Calculated properties

Formula & Symmetry & System & Method & Result & expt. \\
\hline
YbPd2Si2 & I4/mmm & - & r²SCAN & theoretical density 8.660 g cm⁻³; average nearest-neighbor distance ⟨d$_{NN}$⟩ 2.541 Å; a-axis length 4.134 Å; c 9.918 Å; average nearest-neighbor distance at the 4-coordinate Pd site 2.450 Å & a = 4.099 Å (ThCr2Si2 type) \\
ZrNbRu$_{2}$ & No. 123 & - & r²SCAN & theoretical density 9.718 g cm⁻³; average nearest-neighbor distance ⟨d$_{NN}$⟩ 2.763 Å; a-axis length 3.178 Å; c 6.537 Å; average nearest-neighbor distance at the 8-coordinate Nb site 2.746 Å & - \\
BaCd$_{2}$Sb$_{2}$ & No. 69 & - & r²SCAN & theoretical density 6.442 g cm⁻³; average nearest-neighbor distance ⟨d$_{NN}$⟩ 3.104 Å; average nearest-neighbor distance around Cd (CN = 8) 3.086 Å & - \\
PdSiGe & No. 31 & - & r²SCAN & theoretical density 6.858 g cm⁻³; average nearest-neighbor distance ⟨d$_{NN}$⟩ 2.434 Å; a-axis length 2.846 Å; b-axis lattice constant 5.844 Å; c 6.031 Å; average nearest-neighbor distance at the 8-coordinate Pd site 2.592 Å & - \\
ZnO & No. 216 & +0.8% (110) biaxial strain & r²SCAN & theoretical density 5.641 g cm⁻³; average nearest-neighbor distance ⟨d$_{NN}$⟩ 1.981 Å; shortest Zn–neighbor distance in the first coordination shell 1.981 Å; longest Zn bond length in the first coordination shell 1.982 Å; out-of-plane strain ε$_{⊥}$ for the (110) orientation -0.791 % & unstrained ZnO (zincite, P63mc): density 5.67 g/cm³ \\
CaRhPtO$_{6}$ & No. 149 & - & r²SCAN & theoretical density 6.272 g cm⁻³; average nearest-neighbor distance ⟨d$_{NN}$⟩ 1.996 Å; a-axis length 5.180 Å; c 4.946 Å; average nearest-neighbor distance at the 6-coordinate Rh site 1.946 Å & - \\
A15 V$_{3}$Ga & No. 223 & +1.5% (001) biaxial strain & PBEsol & theoretical density 6.954 g cm⁻³; average nearest-neighbor distance ⟨d$_{NN}$⟩ 2.382 Å; shortest V–neighbor distance in the first coordination shell 2.293 Å; longest V bond length in the first coordination shell 2.940 Å; out-of-plane strain ε$_{⊥}$ for the (001) orientation -2.022 % & unstrained V3Ga (A15 (Cr3Si type), Pm-3n): density 6.6 g/cm³ \\
BaCaO2 & P4/mmm & - & r²SCAN & theoretical density 4.811 g cm⁻³; average nearest-neighbor distance ⟨d$_{NN}$⟩ 2.618 Å; average nearest-neighbor distance around Ba (CN = 6) 2.624 Å; average nearest-neighbor distance around Ca (CN = 6) 2.624 Å & - \\